tetragonal Ta<sub>2</sub>NbIr in P4<sub>2</sub>/mmc, neutral missing Ir atom, simulation box of 32 atoms; HISS; density of states N(E) averaged over approximately E<sub>F</sub> ± 0.4 eV: 0.486 states/eV per atom